Computed values

We ran transition-state theory on HSE06-D3(BJ)//r2SCAN+rVV10 on tris(cyclopentadienyl)lanthanum adsorbed on a-SiO2 with a surface OH coverage of 4.1 per nm² (A = 1.45 nm², P = 10 Pa) (remark: not checked against measurements; one patch of a glass that a learned potential made; the slab has a lower form) and found that its log10 of the equilibrium fractional coverage of the molecular (non-dissociated) precursor state at 250 °C, ignoring its reactions is -0.1.